ZnPb4S2Te3 [R3m] by PET-OMat-S (machine-learned potential) => energy of formation -0.35 eV per atom
Fe2MnCo5Al4 [I4/mmm] by DFT-r2SCAN => density of states within about 0.4 eV of the Fermi level 0.320 states/eV per atom, spin polarisation near the Fermi level 14.87 %, highest zone-centre vibration of the computed cell 382.9 cm⁻¹, largest spin moment on one atom 3.344 μB, energy of mixing from FeCo3Al2 and FeMn3Al2 in the P4/mmm structure 25.21 meV/atom
BaZnNiGa [R3m] by DFT-HSE06 => energy of formation -0.29 eV per atom
Cs2LiInF6 [P-3m1], shear strain of +2.25% between the [11-20] and [0001] directions by DD-r²SCANH => calculated band gap 11.21 eV
ScPd2ZnGa2 [P-3m1] by r²SCAN+D3(BJ) => volume 15.7 Å³ per atom
LiScAuIn [F-43m] by PET-OMat-S (machine-learned potential) => energy of formation -0.62 eV per atom
Cs2GeCl5Br [I4mm], uniaxial [110] strain of +1.6%, laterally clamped by HISS => lowest optical phonon at the zone centre (negative if imaginary) 39.32 cm⁻¹
AgTlGeCl6 [P312] by BLYP => energy of formation -0.84 eV per atom
Ca2In2S5 [P-3m1], +0.8% biaxial strain in the (0001) plane by r²SCAN+D3(BJ) => volume 25.1 Å³ per atom
B6P5N [P-62m] by rVV10 => mean electron mass 0.21 electron masses
MgMn2Hg2Te5 [Imm2] by DFT-HSE06 (remark: not the ground state) => largest spin moment on one atom 4.664 μB
Hf2Sn3S10 [P-3m1] by rVV10 => mean electron mass 0.51 electron masses
WPt5Al4 [P4/mmm] by LAK => density of states within about 0.2 eV of the Fermi level 0.486 states/eV per atom
Rb3TeO3F3 [R3] by DFT-HSE06 => calculated smallest direct gap 4.669 eV
chalcopyrite CuGaSe2, +1% biaxial strain in (100), no Poisson relaxation by DFT-r2SCAN => calculated band gap 0.48 eV [measured: unstrained CuGaSe2 (chalcopyrite, I-42d): band gap 1.68 eV (300 K)]
ScAu4 [C2/m] by DFT-r2SCAN => volume 17.7 Å³ per atom
Nb2Os3Sn2 [R3m] by DFT-r2SCAN => density 13.23 g/cm³, mean distance to the nearest neighbour 2.684 Å, lattice constant a 4.465 Å, lattice constant c 21.68 Å, mean distance from the Os site to its first shell of neighbours 2.872 Å
AgCdSn [I4mm] by r²SCAN+SOC (remark: doubtful) => mean Fermi velocity 10.87 10⁵ m/s
ordered BeS0.5Se0.5 [I-42d] by DFT-r2SCAN => lattice constant a 5.015 Å, lattice constant c 10.02 Å, density 3.400 g/cm³, mean distance to the nearest neighbour 2.146 Å, shortest distance from Be to its first shell of neighbours 2.120 Å, longest distance from Be to its first shell of neighbours 2.224 Å
ordered VS0.5Se0.5Te [P3m1] by DFT (LDA) => net moment 0.10 μB per atom
tetragonal WO3 [P4/ncc], ε_biax = -1% in the (001) plane by DFT-PBEsol => highest zone-centre vibration of the computed cell 1059 cm⁻¹, energy relative to the unstrained cell 1.183 meV/atom, mean in-plane stress, positive in tension -1.435 GPa
NbAu3 [P4/nmm] by MACE-MPA-0 (machine-learned potential) (remark: doubtful: the cell is unstable against strain in DFT) => shear modulus (Hill average) 24.17 GPa, Young's modulus (Hill average) 68.52 GPa, elastic constant C11 149.1 GPa, elastic constant C12 144.2 GPa, elastic constant C13 116.0 GPa, elastic constant C33 190.8 GPa
IrRhCdPb [F-43m] by DFT-r2SCAN => energy of formation 0.11 eV per atom
Ga4SnSb2Te [I-42m], under an applied pressure of 2 GPa by DFT-r2SCAN => calculated band gap 0.61 eV